NbTa2MoB4 (Amm2) by DFT-PBEsol => V/N 10.9 Å^3/atom
rhombohedral Ag3K3Sb2 (R-3m, rhombohedral) by OFR2 => electron band mass 0.26 m₀
rock-salt zirconium nitride (Fm-3m, cubic), -1.2% uniaxial strain along [001] by PET-OMat-S (machine-learned potential) => strain energy 2.533 meV per atom, uniaxial stress (tension positive) -5.665 GPa
cubic AgLaSrGe (F-43m, cubic) by MACE-MPA-0 (machine-learned potential) => G_H 22.95 GPa, E_VRH 58.64 GPa, elastic constant C11 72.07 GPa, elastic constant C12 29.82 GPa, elastic constant C44 24.26 GPa, Poisson's ratio (Hill) 0.277
monoclinic Ga2PbCaO5 (Cm, monoclinic) by DFT-r2SCAN => electron band mass 0.36 m₀
orthorhombic ZnLiFrTeSe (C2221, orthorhombic) by DFT-r2SCAN (remark: without LO-TO splitting) => top zone-centre optical mode 366 cm-1
hexagonal tantalum diarsenide (P6222, hexagonal) by OFR2 => density of electronic states g(E) within roughly 0.4 eV on either side of the Fermi level 0.523 states/eV per atom
MoCu2Al (P4mm) by DFT (LDA) => V/N 12.7 Å^3/atom
rhombohedral In2Pd3Sc2 (R-3m, rhombohedral) by r2SCAN+SOC => density of electronic states g(E) within roughly 0.2 eV on either side of the Fermi level 0.381 states/eV per atom
cubic AuNbTi2 (Fm-3m, cubic) by HISS+SOC => V/N 16.2 Å^3/atom
orthorhombic TaInTlKSe4 (I222, orthorhombic) by DFT-r2SCAN => frequency of the lowest Γ-point optical mode (negative values denote imaginary frequencies) 24.66 cm-1, ⟨ε_∞⟩ 6.364, directionally averaged long-wavelength refractive index 2.523
monoclinic In4As2NP (Cm, monoclinic), +1% uniaxial strain along [001] by DFT-r2SCAN => frequency of the lowest Γ-point optical mode (negative values denote imaginary frequencies) 37.25 cm-1